Relaxed structures from a DFT study of Co on Pd's site in free-standing monolayer PdS2 (pentagonal)

They can include metastable forms and reference structures, such as a clean host or a free molecule. Learned potentials proposed many of the starting structures, and made any amorphous part.

A slab (CoPd23S48, charge +2, net moment 3 μB), relaxed in r2SCAN+rVV10:
72
Lattice="16.2222 11.0517 0 -16.2222 11.0517 0 0 0 17" pbc="T T F"
S -1.159 1.239 7.692
S -2.755 4.004 7.764
S 2.751 3.996 7.769
S -1.141 6.761 7.77
S 4.288 6.756 7.83
S -2.729 9.528 7.834
S 2.689 9.522 7.819
S 8.084 9.514 7.838
S 13.48 9.497 7.772
S -1.129 12.278 7.848
S 9.678 12.284 7.824
S -1.128 17.794 7.847
S -6.546 6.759 7.853
S 9.678 6.753 7.859
S -8.149 9.526 7.908
S -6.553 12.281 7.891
S 4.272 12.295 7.851
S -8.144 15.035 7.884
S -2.729 15.039 7.852
S 8.08 15.046 7.858
S 2.681 15.065 7.9
S 4.281 17.827 7.955
S -13.517 9.597 8.138
S -12.011 12.254 8.099
Pd -0.595 3.378 8.333
Pd -3.283 6.148 8.447
Pd 2.126 6.129 8.425
Pd -0.576 8.903 8.445
Pd 12.948 11.662 8.414
Pd -0.589 19.956 8.447
Pd -8.686 6.141 8.525
Pd 7.533 6.146 8.503
Pd -5.985 8.908 8.503
Pd 4.832 8.911 8.485
Pd 10.239 8.909 8.473
Co -14.097 11.67 8.504
Pd -3.28 11.673 8.499
Pd 2.126 11.671 8.49
Pd 7.533 11.668 8.477
Pd -5.987 14.432 8.515
Pd -0.579 14.43 8.499
Pd 4.828 14.439 8.532
Pd 10.237 14.433 8.47
Pd -3.28 17.196 8.489
Pd 4.843 3.385 8.557
Pd -8.695 11.68 8.576
Pd 2.126 17.212 8.57
Pd -11.374 8.911 8.663
S 0.037 0.036 8.914
S 1.545 2.693 8.872
S -0.032 5.517 9.035
S -3.823 2.766 9.071
S -5.424 5.531 9.116
S 5.381 5.549 9.15
S -3.828 8.295 9.112
S 1.57 8.279 9.084
S 6.981 8.304 9.136
S -0.021 11.047 9.126
S 5.382 11.065 9.13
S 10.804 11.063 9.092
S -3.832 13.825 9.145
S 6.983 13.814 9.139
S -5.425 16.588 9.131
S -3.827 19.359 9.108
S -9.211 8.283 9.217
S -5.425 11.056 9.153
S -9.224 13.844 9.224
S 1.565 13.819 9.162
S -0.036 16.582 9.163
S 5.397 16.578 9.21
S 1.5 19.342 9.238
S -10.806 11.047 9.308

A slab (CoPd23S48, charge +1, net moment 2 μB), relaxed in r2SCAN+rVV10:
72
Lattice="16.2222 11.0517 0 -16.2222 11.0517 0 0 0 17" pbc="T T F"
S -1.127 1.227 7.776
S -2.736 3.998 7.811
S 2.704 3.987 7.822
S -1.134 6.757 7.833
S 4.28 6.753 7.845
S 8.09 9.518 7.842
S 13.499 9.512 7.819
S 9.682 12.284 7.835
S -6.545 6.76 7.864
S 9.682 6.753 7.853
S -8.144 9.523 7.893
S -2.731 9.52 7.861
S 2.682 9.52 7.852
S -6.554 12.279 7.888
S -1.137 12.283 7.867
S 4.273 12.286 7.859
S -8.14 15.038 7.873
S -2.73 15.042 7.865
S 8.086 15.049 7.854
S 2.681 15.06 7.883
S -1.133 17.808 7.861
S 4.273 17.829 7.901
S -13.53 9.602 7.995
S -12.019 12.261 7.959
Pd -0.58 3.369 8.419
Pd 4.825 3.377 8.518
Pd -8.69 6.146 8.518
Pd -3.281 6.145 8.484
Pd 2.126 6.131 8.476
Pd 7.533 6.145 8.501
Pd -5.988 8.909 8.518
Pd -0.579 8.904 8.493
Pd 4.831 8.907 8.492
Pd 10.241 8.909 8.483
Co -14.097 11.671 8.501
Pd -8.702 11.676 8.543
Pd -3.285 11.671 8.514
Pd 2.125 11.671 8.503
Pd 7.536 11.671 8.489
Pd 12.954 11.666 8.455
Pd -5.99 14.433 8.518
Pd -0.58 14.435 8.512
Pd 4.83 14.438 8.511
Pd 10.239 14.434 8.483
Pd -3.282 17.197 8.5
Pd 2.124 17.212 8.528
Pd -0.574 19.965 8.481
Pd -11.391 8.922 8.583
S 1.558 2.688 9.008
S -16.175 11.081 9.041
S -3.827 2.768 9.107
S -5.426 5.53 9.138
S -0.023 5.513 9.102
S 5.384 5.534 9.14
S -3.836 8.293 9.148
S 1.569 8.282 9.122
S 6.981 8.3 9.137
S -0.023 11.056 9.146
S 5.389 11.059 9.137
S 10.806 11.063 9.112
S 6.983 13.822 9.142
S -5.431 16.589 9.148
S -3.831 19.356 9.127
S -9.235 8.293 9.189
S -10.844 11.064 9.224
S -5.432 11.058 9.166
S -9.248 13.83 9.179
S -3.839 13.825 9.16
S 1.569 13.822 9.153
S -0.03 16.589 9.158
S 5.386 16.586 9.169
S 1.546 19.355 9.18

A slab (CoPd23S48, charge +1), relaxed in r2SCAN+rVV10:
72
Lattice="16.2222 11.0517 0 -16.2222 11.0517 0 0 0 17" pbc="T T F"
S -1.161 1.216 7.708
S -2.768 3.992 7.762
S 2.752 4.002 7.751
S -1.151 6.763 7.75
S 4.293 6.762 7.801
S 9.685 6.757 7.849
S -2.735 9.526 7.809
S 2.693 9.532 7.813
S 8.089 9.521 7.843
S 13.485 9.498 7.818
S -1.133 12.289 7.842
S 9.675 12.284 7.842
S -6.55 6.755 7.853
S -8.144 9.526 7.898
S -6.548 12.278 7.864
S 4.278 12.298 7.879
S -8.135 15.04 7.851
S -2.731 15.043 7.858
S 8.076 15.047 7.877
S 2.681 15.069 7.945
S -1.129 17.813 7.902
S -12.024 12.222 8.022
S 4.277 17.831 8
Pd -0.597 3.367 8.313
S -13.514 9.659 8.286
Pd -3.286 6.144 8.438
Pd 2.127 6.128 8.392
Pd -0.58 8.901 8.428
Pd 12.941 11.66 8.434
Pd 4.839 3.364 8.491
Pd -8.686 6.146 8.55
Pd 7.535 6.146 8.488
Pd -5.983 8.908 8.495
Pd 4.835 8.91 8.475
Pd 10.237 8.911 8.494
Co -14.097 11.671 8.505
Pd -3.282 11.673 8.484
Pd 2.125 11.671 8.499
Pd 7.533 11.669 8.508
Pd -5.987 14.431 8.501
Pd -0.584 14.432 8.523
Pd 10.233 14.434 8.491
Pd -3.285 17.196 8.509
Pd -0.588 19.978 8.513
Pd -8.69 11.682 8.56
Pd 4.831 14.441 8.567
Pd 2.123 17.214 8.611
S 1.542 2.632 8.722
Pd -11.374 8.923 8.686
S 0.05 0.068 8.983
S -0.029 5.511 8.998
S -3.829 2.765 9.091
S -5.423 5.536 9.132
S 5.381 5.529 9.099
S -3.826 8.295 9.11
S 1.568 8.274 9.055
S 6.982 8.3 9.139
S -0.028 11.044 9.118
S -5.425 11.057 9.147
S 10.798 11.066 9.127
S -5.434 16.585 9.146
S -3.837 19.354 9.146
S -9.202 8.298 9.228
S 5.384 11.054 9.154
S -9.232 13.844 9.181
S -3.839 13.82 9.151
S 1.557 13.809 9.186
S 6.987 13.817 9.181
S -0.043 16.58 9.201
S 5.404 16.578 9.244
S -10.808 11.073 9.292
S 1.498 19.339 9.255

A slab (CoPd23S48, net moment 1 μB), relaxed in r2SCAN+rVV10:
72
Lattice="16.2222 11.0517 0 -16.2222 11.0517 0 0 0 17" pbc="T T F"
S -1.124 1.222 7.781
S -2.734 3.997 7.803
S 2.701 3.983 7.817
S -1.133 6.756 7.827
S 4.278 6.753 7.838
S 2.68 9.519 7.841
S 8.091 9.518 7.839
S 13.503 9.513 7.828
S 4.271 12.288 7.848
S 9.682 12.283 7.828
S 8.085 15.049 7.844
S -6.546 6.76 7.852
S 9.683 6.753 7.855
S -8.143 9.523 7.886
S -2.729 9.522 7.853
S -6.553 12.28 7.883
S -1.136 12.284 7.866
S -8.14 15.038 7.874
S -2.728 15.044 7.873
S 2.678 15.06 7.876
S -1.132 17.808 7.873
S 4.268 17.832 7.895
S -13.53 9.607 7.991
S -12.026 12.263 7.95
Pd -0.58 3.369 8.417
Pd 4.822 3.377 8.521
Pd -8.69 6.146 8.51
Pd -3.281 6.144 8.475
Pd 2.126 6.131 8.471
Pd 7.532 6.144 8.5
Pd -5.988 8.909 8.51
Pd -0.578 8.904 8.489
Pd 4.829 8.908 8.486
Pd 10.241 8.91 8.487
Co -14.097 11.671 8.503
Pd -8.702 11.675 8.54
Pd -3.285 11.671 8.513
Pd 2.125 11.671 8.499
Pd 7.535 11.671 8.484
Pd 12.953 11.667 8.459
Pd -5.99 14.433 8.521
Pd -0.579 14.435 8.519
Pd 4.828 14.439 8.505
Pd 10.238 14.433 8.477
Pd -3.282 17.198 8.512
Pd 2.124 17.212 8.534
Pd -0.571 19.966 8.49
Pd -11.392 8.921 8.578
S 1.556 2.685 9.014
S -3.828 2.77 9.104
S -5.426 5.531 9.131
S -0.02 5.511 9.1
S 5.382 5.535 9.14
S -3.835 8.292 9.142
S 1.57 8.283 9.124
S 6.978 8.3 9.136
S -16.168 11.081 9.056
S -0.021 11.054 9.149
S 5.386 11.061 9.133
S 10.804 11.065 9.117
S 6.98 13.822 9.137
S -3.832 19.357 9.137
S -9.236 8.293 9.185
S -10.845 11.066 9.219
S -5.432 11.057 9.166
S -9.252 13.827 9.18
S -3.84 13.822 9.167
S 1.571 13.822 9.16
S -5.432 16.589 9.158
S -0.026 16.588 9.172
S 5.385 16.587 9.164
S 1.55 19.359 9.191

A slab (CoPd23S48, net moment 3 μB), relaxed in r2SCAN+rVV10:
72
Lattice="16.2222 11.0517 0 -16.2222 11.0517 0 0 0 17" pbc="T T F"
S 2.697 4.018 7.834
S -6.542 6.745 7.843
S -1.146 6.76 7.813
S -8.135 9.511 7.812
S -2.732 9.519 7.804
S -6.534 12.286 7.799
S -1.131 12.283 7.81
S -2.73 15.047 7.817
S -8.134 15.056 7.83
S -1.138 17.807 7.843
S -1.15 1.227 7.905
S -2.745 3.985 7.863
S 4.288 6.763 7.861
S 9.68 6.763 7.86
S -13.538 9.506 7.915
S 2.691 9.524 7.851
S 8.086 9.522 7.889
S 13.481 9.519 7.883
S -11.96 12.292 7.852
S 4.283 12.281 7.882
S 9.68 12.279 7.903
S 2.689 15.036 7.869
S 8.086 15.035 7.885
S 4.277 17.796 7.893
Pd -0.592 3.393 8.492
Pd 4.842 3.394 8.492
Pd -8.684 6.141 8.514
Pd -3.289 6.148 8.484
Pd 7.536 6.149 8.51
Pd 2.132 6.16 8.477
Pd -11.381 8.897 8.509
Pd -5.986 8.907 8.462
Pd -0.584 8.912 8.459
Pd 4.834 8.91 8.524
Pd 10.234 8.907 8.532
Co -14.097 11.67 8.502
Pd -8.679 11.668 8.451
Pd -3.281 11.671 8.452
Pd 2.125 11.671 8.498
Pd 7.531 11.67 8.545
Pd -5.985 14.434 8.467
Pd -0.584 14.431 8.473
Pd 4.834 14.429 8.537
Pd 10.235 14.435 8.538
Pd -3.286 17.193 8.49
Pd 2.118 17.181 8.521
Pd -0.592 19.948 8.512
Pd 12.929 11.674 8.552
S 1.564 2.783 9.084
S -0.028 5.546 9.105
S -9.228 8.304 9.137
S -3.836 8.307 9.113
S 1.56 8.306 9.127
S -10.821 11.062 9.099
S -5.43 11.062 9.096
S -0.033 11.06 9.113
S -9.231 13.823 9.121
S -3.836 13.82 9.11
S 1.559 13.817 9.145
S -5.431 16.578 9.139
S -0.038 16.578 9.138
S -3.838 2.779 9.189
S -5.431 5.545 9.156
S 5.388 5.536 9.159
S 6.98 8.296 9.181
S 16.21 11.049 9.155
S 5.38 11.059 9.187
S 10.783 11.055 9.201
S 6.981 13.823 9.194
S 5.395 16.582 9.185
S -3.839 19.337 9.171
S 1.554 19.322 9.167

A slab (CoPd23S48, net moment 3 μB), relaxed in HSE06:
72
Lattice="16.2796 11.0471 0 -16.2796 11.0471 0 0 0 17" pbc="T T F"
S -1.151 6.753 7.848
S -13.59 9.471 7.846
S -8.155 9.507 7.817
S -2.732 9.512 7.83
S -11.981 12.304 7.767
S -6.564 12.279 7.819
S -1.142 12.276 7.835
S -2.731 15.039 7.84
S -8.152 15.051 7.841
S -2.732 3.978 7.902
S 2.695 4.011 7.871
S -6.57 6.742 7.859
S 4.291 6.758 7.881
S 9.708 6.759 7.878
S 2.706 9.518 7.872
S 8.123 9.517 7.904
S 13.543 9.516 7.918
S 4.29 12.274 7.895
S 9.709 12.274 7.917
S 2.703 15.025 7.876
S 8.125 15.029 7.899
S -1.147 17.799 7.861
S 4.284 17.779 7.88
S -1.14 1.218 7.977
Pd -8.714 11.664 8.433
Pd -0.584 3.391 8.542
Pd 4.855 3.395 8.466
Pd -8.717 6.141 8.503
Pd -3.296 6.143 8.494
Pd 7.562 6.146 8.508
Pd 2.138 6.16 8.494
Pd -11.43 8.893 8.456
Pd -6.008 8.903 8.461
Pd -0.585 8.908 8.471
Pd 4.85 8.906 8.522
Pd 10.271 8.903 8.532
Co -14.147 11.666 8.499
Pd -3.293 11.665 8.458
Pd 2.133 11.666 8.499
Pd 7.559 11.666 8.541
Pd -6.005 14.429 8.468
Pd -0.584 14.425 8.477
Pd 4.85 14.424 8.527
Pd 10.273 14.429 8.537
Pd -3.296 17.186 8.492
Pd 2.128 17.171 8.506
Pd -0.59 19.937 8.534
Pd 12.979 11.668 8.566
S -10.874 11.066 9.023
S -5.444 5.543 9.139
S 5.413 5.532 9.139
S -0.019 5.552 9.118
S -9.282 8.306 9.096
S -3.859 8.302 9.099
S 1.562 8.307 9.122
S -5.444 11.058 9.082
S -0.024 11.058 9.103
S -9.278 13.816 9.081
S -3.857 13.815 9.095
S 1.56 13.813 9.126
S -5.443 16.572 9.122
S -0.025 16.573 9.119
S 5.417 16.579 9.15
S 1.571 19.321 9.128
S -3.859 2.778 9.181
S 1.576 2.813 9.151
S 6.996 8.293 9.16
S 16.247 11.027 9.233
S 5.408 11.056 9.164
S 10.829 11.053 9.181
S 6.997 13.82 9.168
S -3.862 19.328 9.16

A slab (CoPd23S48, charge -1, net moment 2 μB), relaxed in r2SCAN+rVV10:
72
Lattice="16.2222 11.0517 0 -16.2222 11.0517 0 0 0 17" pbc="T T F"
S -1.149 1.216 7.831
S -2.751 3.995 7.819
S 2.7 4.001 7.831
S -6.541 6.756 7.847
S -1.141 6.756 7.826
S 4.294 6.759 7.846
S -2.734 9.52 7.833
S -6.537 12.287 7.836
S -1.137 12.284 7.84
S 9.688 6.757 7.856
S -8.139 9.513 7.857
S 2.686 9.522 7.853
S 8.088 9.519 7.864
S 13.492 9.518 7.852
S -11.997 12.27 7.93
S 4.281 12.284 7.868
S 9.682 12.279 7.868
S -8.141 15.043 7.86
S -2.731 15.047 7.851
S 2.685 15.045 7.875
S 8.084 15.04 7.855
S -1.141 17.806 7.872
S 4.27 17.827 7.907
S -13.525 9.585 8.004
Pd -0.587 3.378 8.428
Pd 4.833 3.38 8.517
Pd -8.681 6.14 8.513
Pd 2.137 6.148 8.472
Pd 7.542 6.145 8.508
Pd -3.29 6.15 8.478
Pd -5.984 8.909 8.49
Pd -0.582 8.91 8.476
Pd 4.833 8.908 8.508
Pd 10.237 8.907 8.512
Co -14.098 11.671 8.511
Pd -8.679 11.665 8.508
Pd -3.286 11.673 8.484
Pd 2.125 11.671 8.499
Pd 7.536 11.669 8.516
Pd 12.929 11.677 8.499
Pd -5.987 14.435 8.499
Pd -0.582 14.434 8.499
Pd 4.832 14.433 8.519
Pd 10.235 14.433 8.503
Pd -3.291 17.197 8.508
Pd 2.114 17.194 8.534
Pd -0.581 19.962 8.501
Pd -11.384 8.911 8.575
S 1.552 2.707 9.009
S 0.023 0.021 9.092
S -3.833 2.78 9.139
S -5.431 5.535 9.143
S -0.022 5.517 9.091
S 5.392 5.537 9.144
S -3.834 8.301 9.136
S 1.564 8.297 9.124
S -5.432 11.061 9.133
S -0.031 11.057 9.131
S -3.838 13.821 9.143
S 1.567 13.819 9.147
S -9.219 8.294 9.177
S 6.981 8.297 9.16
S -10.82 11.07 9.181
S 5.387 11.06 9.161
S 10.786 11.057 9.17
S -9.24 13.822 9.163
S 6.985 13.824 9.162
S -5.438 16.584 9.159
S -0.041 16.582 9.166
S 5.393 16.586 9.168
S 1.552 19.339 9.181
S -3.832 19.351 9.155

A slab (CoPd23S48, charge -1), relaxed in r2SCAN+rVV10:
72
Lattice="16.2222 11.0517 0 -16.2222 11.0517 0 0 0 17" pbc="T T F"
S -1.122 1.212 7.717
S -2.74 4.007 7.76
S 2.697 3.97 7.828
S -1.123 6.752 7.838
S 8.091 9.52 7.842
S 13.522 9.523 7.798
S 4.267 12.29 7.846
S 9.681 12.28 7.824
S 8.084 15.054 7.834
S 9.683 6.748 7.86
S -6.552 6.767 7.866
S 4.281 6.751 7.854
S -8.151 9.517 7.928
S -2.728 9.519 7.875
S 2.674 9.514 7.856
S -6.56 12.283 7.909
S -1.136 12.281 7.883
S -8.152 15.028 7.919
S -2.725 15.044 7.891
S 2.676 15.068 7.871
S -1.135 17.802 7.872
S 4.253 17.863 7.899
S -13.521 9.664 8
S -12.075 12.265 8.017
Pd -0.576 3.349 8.367
Pd 12.962 11.673 8.427
Pd -8.695 6.148 8.517
Pd -3.278 6.144 8.47
Pd 2.129 6.118 8.484
Pd 7.532 6.144 8.519
Pd -5.988 8.91 8.536
Pd -0.577 8.899 8.508
Pd 4.826 8.909 8.491
Pd 10.245 8.91 8.478
Co -14.094 11.67 8.499
Pd -3.284 11.668 8.53
Pd 2.125 11.671 8.506
Pd 7.534 11.675 8.482
Pd -5.994 14.433 8.549
Pd -0.575 14.434 8.533
Pd 4.825 14.445 8.492
Pd 10.239 14.432 8.461
Pd -3.282 17.199 8.514
Pd 2.119 17.223 8.53
Pd -0.559 19.966 8.467
Pd 4.809 3.375 8.558
Pd -11.399 8.939 8.62
Pd -8.709 11.668 8.579
S 1.544 2.627 8.999
S -16.112 11.08 8.99
S -3.819 2.775 9.065
S -5.42 5.524 9.125
S -0.012 5.478 9.088
S 1.569 8.273 9.139
S 6.976 8.302 9.137
S 5.386 11.065 9.13
S 10.814 11.063 9.105
S 6.977 13.827 9.124
S -3.82 19.368 9.109
S 5.385 5.539 9.16
S -9.235 8.283 9.227
S -3.834 8.286 9.16
S -5.43 11.059 9.185
S -0.018 11.051 9.163
S -9.271 13.814 9.223
S -3.841 13.821 9.181
S 1.579 13.826 9.16
S -5.433 16.594 9.173
S -0.029 16.59 9.176
S 5.371 16.595 9.15
S 1.557 19.373 9.189
S -10.846 11.072 9.283

A slab (CoPd23S48, charge -1, net moment 2 μB), relaxed in HSE06:
72
Lattice="16.2796 11.0471 0 -16.2796 11.0471 0 0 0 17" pbc="T T F"
S -1.146 6.749 7.845
S -8.155 9.5 7.839
S -2.731 9.51 7.834
S -12.001 12.297 7.823
S -6.557 12.283 7.815
S -1.14 12.275 7.834
S -2.727 15.042 7.849
S -1.155 1.202 7.944
S -2.748 3.984 7.866
S 2.695 4.007 7.868
S -6.574 6.747 7.864
S 4.3 6.759 7.875
S 9.712 6.756 7.872
S -13.569 9.53 7.927
S 2.702 9.518 7.872
S 8.121 9.518 7.898
S 13.549 9.524 7.902
S 4.287 12.277 7.894
S 9.705 12.271 7.914
S -8.156 15.043 7.855
S 2.705 15.03 7.878
S 8.12 15.031 7.887
S -1.153 17.796 7.866
S 4.268 17.808 7.911
Pd -8.705 11.658 8.448
Pd -0.587 3.38 8.486
Pd 4.855 3.386 8.482
Pd -8.718 6.141 8.509
Pd -3.295 6.143 8.485
Pd 7.565 6.145 8.504
Pd 2.148 6.155 8.483
Pd -11.427 8.904 8.515
Pd -6.004 8.905 8.47
Pd -0.583 8.905 8.471
Pd 4.847 8.907 8.517
Pd 10.269 8.903 8.524
Co -14.147 11.665 8.504
Pd -3.29 11.664 8.459
Pd 2.133 11.666 8.497
Pd 7.555 11.668 8.535
Pd -6.004 14.429 8.474
Pd -0.582 14.425 8.48
Pd 4.849 14.427 8.524
Pd 10.269 14.427 8.524
Pd -3.299 17.187 8.496
Pd 2.117 17.176 8.518
Pd -0.589 19.946 8.522
Pd 12.97 11.673 8.551
S 1.554 2.754 9.077
S -5.44 5.538 9.129
S -0.003 5.524 9.087
S 5.419 5.537 9.136
S -9.265 8.299 9.13
S -3.854 8.3 9.105
S 1.56 8.303 9.119
S 6.993 8.291 9.149
S -10.857 11.081 9.059
S -5.439 11.061 9.08
S -0.022 11.055 9.1
S -9.282 13.807 9.099
S -3.856 13.813 9.099
S 1.564 13.813 9.123
S -5.447 16.575 9.127
S -0.035 16.572 9.126
S 5.413 16.582 9.15
S -3.859 19.336 9.145
S 1.571 19.323 9.136
S -3.86 2.786 9.156
S 10.822 11.05 9.181
S 5.406 11.057 9.16
S 6.997 13.822 9.159
S -0.015 22.082 9.185

A slab (CoPd23S48, charge -1), relaxed in HSE06:
72
Lattice="16.2796 11.0471 0 -16.2796 11.0471 0 0 0 17" pbc="T T F"
S -1.128 1.205 7.769
S -2.737 3.999 7.797
S 13.574 9.522 7.821
S 9.707 12.273 7.843
S 2.702 3.967 7.858
S -1.132 6.746 7.865
S 4.29 6.747 7.875
S 9.709 6.743 7.876
S -6.581 6.762 7.887
S -8.168 9.512 7.937
S -2.731 9.513 7.893
S 2.692 9.51 7.876
S 8.124 9.513 7.859
S -6.586 12.276 7.923
S -1.147 12.274 7.898
S 4.276 12.282 7.868
S -8.172 15.019 7.929
S -2.728 15.036 7.903
S 8.12 15.046 7.856
S 2.695 15.055 7.887
S -1.148 17.795 7.879
S 4.262 17.848 7.917
S -13.56 9.641 7.993
S -12.11 12.266 8.006
Pd -0.574 3.349 8.392
Pd 13.006 11.669 8.441
Pd -8.726 6.146 8.518
Pd -3.288 6.138 8.478
Pd 2.139 6.119 8.491
Pd 7.558 6.138 8.516
Pd -6.008 8.906 8.535
Pd -0.579 8.896 8.51
Pd 4.844 8.904 8.495
Pd 10.279 8.905 8.477
Co -14.144 11.667 8.499
Pd -3.295 11.663 8.529
Pd 2.133 11.666 8.507
Pd 7.56 11.668 8.483
Pd -6.014 14.427 8.545
Pd -0.577 14.428 8.526
Pd 4.843 14.436 8.496
Pd 10.274 14.425 8.466
Pd -3.294 17.193 8.509
Pd 2.126 17.212 8.522
Pd -0.56 19.961 8.462
Pd 4.826 3.371 8.55
Pd -11.44 8.935 8.603
Pd -8.739 11.663 8.565
S 1.546 2.646 9.007
S -16.18 11.069 8.996
S -3.844 2.774 9.063
S -5.433 5.522 9.109
S -0.001 5.482 9.084
S 5.412 5.536 9.142
S -3.854 8.283 9.144
S 1.567 8.275 9.124
S 6.993 8.296 9.12
S -0.011 11.048 9.144
S 5.412 11.06 9.118
S 10.854 11.058 9.089
S 1.576 13.821 9.141
S 6.996 13.821 9.111
S -0.022 16.585 9.146
S 5.398 16.587 9.135
S -3.843 19.361 9.092
S 1.566 19.367 9.149
S -9.278 8.284 9.199
S -10.885 11.077 9.231
S -5.442 11.055 9.167
S -9.309 13.807 9.195
S -3.859 13.816 9.16
S -5.444 16.587 9.151

A slab (CoPd23S48, charge -2, net moment 1 μB), relaxed in r2SCAN+rVV10:
72
Lattice="16.2222 11.0517 0 -16.2222 11.0517 0 0 0 17" pbc="T T F"
S -0.103 1.25 7.447
S -11.919 12.392 7.673
S -8.137 9.5 7.846
S -6.502 12.257 7.827
S -6.531 6.697 7.931
S -8.128 15.066 7.925
S -2.565 3.861 7.955
S 9.667 6.744 7.999
S 13.299 9.414 7.995
S -2.65 9.477 7.971
Co -14.084 11.982 8.03
S 9.666 12.252 8.046
S -2.705 15.009 7.988
S -1.171 17.785 8.021
S 2.696 4.039 8.124
S -1.02 6.698 8.093
S 8.041 9.533 8.105
S -13.644 9.792 8.15
S -1.083 12.276 8.078
S 8.106 15.041 8.087
S 4.164 17.901 8.087
S 4.266 6.793 8.178
S 2.661 9.54 8.249
S 4.248 12.316 8.212
S 2.643 15.112 8.202
Pd -8.671 11.667 8.45
Pd -5.981 8.866 8.511
Pd -5.984 14.4 8.545
Pd -0.332 3.34 8.59
Pd 4.872 3.421 8.574
Pd -3.194 6.064 8.562
Pd -8.705 6.167 8.621
Pd -11.468 9.013 8.619
Pd -3.257 11.628 8.594
Pd -0.764 19.989 8.57
Pd 7.526 6.143 8.672
Pd 10.18 8.878 8.73
Pd -0.585 14.445 8.746
Pd 10.288 14.386 8.659
Pd -3.323 17.138 8.653
Pd -0.554 8.886 8.771
Pd 4.817 8.932 8.847
Pd 7.508 11.693 8.756
Pd 4.806 14.49 8.783
Pd 2.037 17.296 8.774
Pd 2.143 6.165 8.851
Pd 12.984 11.481 8.888
Pd 2.105 11.704 8.861
S -10.862 11.179 9.047
S -5.431 11.024 9.135
S 15.326 11.265 9.055
S -5.361 5.5 9.196
S -3.827 8.225 9.162
S -9.285 8.355 9.16
S -9.215 13.793 9.167
S -3.849 13.77 9.231
S -3.695 2.72 9.3
S 10.747 11.049 9.346
S -5.473 16.529 9.266
S 5.362 16.677 9.32
S 1.413 19.507 9.305
S 5.41 5.522 9.388
S 6.977 8.283 9.399
S -0.052 11.057 9.431
S 6.971 13.861 9.382
S -0.094 16.629 9.39
S -3.909 19.246 9.355
S 1.759 2.731 9.465
S -0.008 5.47 9.454
S 5.382 11.096 9.486
S 1.546 13.865 9.489
S 1.57 8.302 9.553

A slab (CoPd23S48, charge -2, net moment 1 μB), relaxed in r2SCAN+rVV10:
72
Lattice="16.2222 11.0517 0 -16.2222 11.0517 0 0 0 17" pbc="T T F"
S 0.013 1.328 7.462
S -8.146 9.491 7.736
S -6.526 12.252 7.687
S -12.02 12.394 7.678
S -6.526 6.691 7.842
S 9.658 6.746 7.813
S 13.337 9.414 7.787
S -2.699 14.998 7.801
S -8.145 15.064 7.762
S -1.15 17.766 7.85
S -2.522 3.876 7.878
S -2.647 9.479 7.852
S -1.08 12.264 7.936
S 9.682 12.252 7.936
S -1.002 6.71 8.023
S 8.048 9.537 7.953
S -13.657 9.704 8.013
S 8.124 15.037 7.998
S 4.176 17.878 8.009
S 2.665 4.053 8.117
S 4.253 6.796 8.082
S 2.664 9.543 8.149
S 4.255 12.311 8.118
S 2.657 15.093 8.085
Pd -8.691 11.666 8.32
Pd -5.979 8.871 8.396
Pd -3.259 11.63 8.446
Co -14.11 11.862 8.404
Pd -5.994 14.404 8.37
Pd -0.742 19.961 8.414
Pd 4.851 3.426 8.5
Pd -3.178 6.073 8.473
Pd 7.528 6.145 8.517
Pd -8.695 6.161 8.534
Pd 10.199 8.874 8.538
Pd -11.471 8.996 8.527
Pd 10.316 14.388 8.545
Pd -3.313 17.13 8.452
Pd -0.317 3.373 8.612
Pd 7.523 11.691 8.646
Pd -0.586 14.432 8.593
Pd -0.553 8.9 8.676
Pd 4.829 8.931 8.733
Pd 13.018 11.467 8.743
Pd 4.822 14.479 8.69
Pd 2.041 17.267 8.667
Pd 2.148 6.188 8.811
Pd 2.111 11.703 8.757
S -3.83 8.238 9.049
S -5.438 11.033 9
S -10.872 11.167 8.969
S 15.379 11.22 8.962
S -9.222 13.795 9.023
S -3.859 13.779 9.049
S -5.349 5.497 9.103
S -9.28 8.35 9.064
S -5.466 16.533 9.071
S -3.89 19.243 9.13
S -3.678 2.699 9.167
S 10.774 11.029 9.204
S -0.104 16.609 9.247
S 5.374 16.662 9.245
S 1.412 19.463 9.208
S 5.426 5.527 9.271
S 6.996 8.28 9.253
S -0.056 11.071 9.32
S 6.99 13.852 9.288
S -0.016 5.528 9.444
S 5.397 11.087 9.381
S 1.536 13.863 9.365
S 1.754 2.82 9.538
S 1.566 8.338 9.475
